Computed values

Q: What does MACE-MPA-0 (machine-learned potential) give for Cd2HfO6Si (#8) (remark: doubtful: the cell and its end members may not have kept one structure)?
A: The mixing energy relative to CdHfO3 and CdSiO3 in the Cm structure is 54.08 meV atom⁻¹.